First-principles data

a free-standing (011) film of 12 cation layers cut from monoclinic (P21/c) HfO2, bare | r2SCAN+rVV10 (remark: not checked against measurements) | distance between cation planes 1 and 2, counting inward from the surface (average of top and bottom faces) 1.256 angstrom | distance between cation planes 2 and 3, counting inward from the surface (average of top and bottom faces) 2.270 angstrom | distance between cation planes 3 and 4, counting inward from the surface (average of top and bottom faces) 1.482 angstrom | distance between cation planes 4 and 5, counting inward from the surface (average of top and bottom faces) 2.159 angstrom | distance between cation planes 5 and 6, counting inward from the surface (average of top and bottom faces) 1.515 angstrom | distance between cation planes 6 and 7, counting inward from the surface (average of top and bottom faces) 2.145 angstrom
a free-standing (111) film of 5 cation layers cut from polar orthorhombic (Pca21) Hf0.5Zr0.5O2, polar axis c, Hf and Zr in alternate planes, with 1 × (O replaced by 2 Cl) on each face per 45 Å² cell | r2SCAN+rVV10 (remark: not checked against measurements; it may have no barrier to the lower form; only metastable) | cation layer 1–2 spacing (numbering from the +P face) 2.978 angstrom | cation layer 2–3 spacing (numbering from the +P face) 2.963 angstrom | cation layer 3–4 spacing (numbering from the +P face) 2.976 angstrom | cation layer 4–5 spacing (numbering from the +P face) 2.985 angstrom
freestanding (100)-oriented ZrO2 thin film 2 cation layers thick, cut from the ferroelectric orthorhombic Pca2_1 phase, polar axis c, bare | r2SCAN+rVV10 (remark: not checked against measurements; the film left that phase as it relaxed, and what it became depends on the search) | distance between cation planes 1 and 2, counting inward from the surface (average of top and bottom faces) 2.673 angstrom